Simulation summary

At the vdW-DF-C09 level, BaPdGe₃ (I4mm) shows a V/N of 21.7 Å³ per atom.

According to DFT-HSE06, InGa₂BSb₄ (Pm) (biaxially strained by +3% in the (001) plane) has a V/N of 28.6 Å³ per atom.